DFT results

crystal  system  functional  remark  result
Cl replacing Si at the (103)[010] STGB in C11b MoSi2  one solute per 0.99 nm² of boundary area  DFT-PBEsol  not checked against measurements  minimum segregation energy over all sites, relative to a substitutional site in bulk MoSi2 (negative if bound) -1.21 eV
substitutional Mo on Si sites at the MoSi2(110)/TiN(111) interface (tetragonal MoSi2, Ti-terminated TiN)  substituting on the most open Si site, one antisite atom per 0.71 nm², matched at 4:9 surface cells, rotated by 0.1°, TiN strained by 0.9% and 0.6%  DFT (r2SCAN)  not checked against measurements; an idealized interface, with no sites tried inside the TiN  segregation energy relative to a substitutional site in bulk MoSi2 (negative = favorable segregation) -2.16 eV
Mo substituting for Si at the coincidence interface of tetragonal MoSi2(110) with Si-terminated 3C-SiC(111)  substituting for Si 0.7 Å from the interface plane, one antisite atom per 0.71 nm², matched at 4:9 surface cells, rotated by 0.1°, SiC strained by -2% and -2.3%  DFT (r2SCAN)  not checked against measurements; an idealized interface, with no sites tried inside the SiC  segregation energy relative to a substitutional site in bulk MoSi2 (negative = favorable segregation) -2.93 eV
Sb substituting for Si at the coincidence interface of tetragonal MoSi2(110) with β-Si3N4(0001)  substituting on the most compressed Si site, one solute atom per 0.53 nm², matched at 3:1 surface cells, rotated by 29.9°, Si3N4 strained by 3.1% and 2.8%  DFT (r2SCAN)  not checked against measurements; an idealized interface, with no sites tried inside the Si3N4  segregation energy relative to a substitutional site in bulk MoSi2 (negative = favorable segregation) -0.66 eV